Simulation summary

Pt2Zn (No. 139) by r2SCAN meta-GGA → mass density 17.37 g/cm3, energy above the convex hull of competing phases 17 meV per atom, cohesive energy per atom 4.71 eV per atom, density of states at the Fermi energy 0.37 per eV per atom
K3ReO2(CN)4 (No. 2) by r2SCAN+rVV10 → mass density 2.81 g/cm3, cohesive energy per atom 5.39 eV per atom
HfOsSi (No. 189) by rev-vdW-DF2 → mass density 14.04 g/cm3, energy above the convex hull of competing phases 13 meV per atom, density of states at the Fermi energy 0.44 per eV per atom
BaSmCuFeO5 (No. 99) by r2SCAN meta-GGA → mass density 6.89 g/cm3, energy above the convex hull of competing phases -28 meV per atom
Zr4RhCu (P4/mmm) by r2SCAN meta-GGA → mass density 7.58 g/cm3, energy above the convex hull of competing phases 25 meV per atom, cohesive energy per atom 5.70 eV per atom, density of states at the Fermi energy 0.61 per eV per atom
1T-SnSe2 (P-3m1) by r2SCAN+rVV10 → mass density 5.82 g/cm3, cohesive energy per atom 3.40 eV per atom [measured: density = 6.01 g/cm³ (trigonal), cohesive energy = 3.03 eV per atom (heats of formation)]
Pr2CoGaO6 (No. 148) by r2SCAN+U → mass density 7.51 g/cm3, energy above the convex hull of competing phases -2 meV per atom
Pt7Sb (No. 225) by r2SCAN meta-GGA → mass density 19.40 g/cm3, energy above the convex hull of competing phases 34 meV per atom, cohesive energy per atom 5.39 eV per atom, density of states at the Fermi energy 1.17 per eV per atom
CaSiH (Cmcm) by r2SCAN meta-GGA → mass density 2.28 g/cm3, energy above the convex hull of competing phases 69 meV per atom, density of states at the Fermi energy 0.22 per eV per atom
Mg2Pd (No. 62) by r2SCAN meta-GGA → mass density 4.90 g/cm3, energy above the convex hull of competing phases 12 meV per atom, cohesive energy per atom 3.02 eV per atom, density of states at the Fermi energy 0.34 per eV per atom
Li2ReRu2Rh3 (P-6m2) by r2SCAN meta-GGA → mass density 10.78 g/cm3, energy above the convex hull of competing phases 68 meV per atom, cohesive energy per atom 5.03 eV per atom, density of states at the Fermi energy 0.90 per eV per atom
Ca4HF7 (No. 6) by r2SCAN meta-GGA → mass density 3.36 g/cm3, cohesive energy per atom 5.16 eV per atom